| compound | functional | remark | result |
|---|---|---|---|
| film of RuAl(110) on La<sub>2</sub>SiO<sub>5</sub>(−101) | r2SCAN+rVV10 | this method failed its lab check | ideal work of separation (W<sub>sep</sub>) 1.20 J m⁻²; effective work of adhesion min(W<sub>sep</sub>, 2γ_metal) 1.20 J m⁻²; Young's contact angle 124 deg |
| tetragonal Ba<sub>2</sub>ZnN<sub>2</sub>(001) on cubic LiF(100) | r2SCAN+rVV10 | - | separation work 0.52 J m⁻²; shortest interatomic distance across the interface 2.15 angstrom; interface dipole potential step ΔV -0.20 eV |
| cubic Au(110) on tetragonal CuAlTe<sub>2</sub>(110) | r2SCAN+rVV10 | this method failed a lab check: work of separation | separation work 1.24 J m⁻² |
| hexagonal YCu<sub>5</sub>(0001) on tetragonal InGaSb<sub>2</sub>(100) [zincblende (110)] | r2SCAN+rVV10 | this method failed a lab check: work of separation | separation work 1.80 J m⁻² |
| film of CoAl(110) on Sc-terminated ScB<sub>2</sub>(0001) | r2SCAN+rVV10 | - | ideal work of separation (W<sub>sep</sub>) 3.75 J m⁻²; effective work of adhesion min(W<sub>sep</sub>, 2γ_metal) 3.75 J m⁻²; Young's contact angle 66 deg; interfacial distance 2.42 angstrom |
| cubic V<sub>3</sub>Sn(110) on cubic AlSb(110) | r2SCAN+rVV10 | this method failed a lab check: work of separation | separation work 3.43 J m⁻² |
| rhombohedral PtCoO<sub>2</sub>(0001) on trigonal SiO<sub>2</sub>(01-11) | r2SCAN+rVV10 | this method failed a lab check: work of separation | separation work 2.32 J m⁻² |
| monoclinic Zn<sub>3</sub>Mo<sub>2</sub>O<sub>9</sub>(101) on tetragonal MgF<sub>2</sub>(110) | r2SCAN+rVV10 | - | separation work 0.77 J m⁻²; shortest interatomic distance across the interface 1.98 angstrom; interface dipole potential step ΔV -0.36 eV |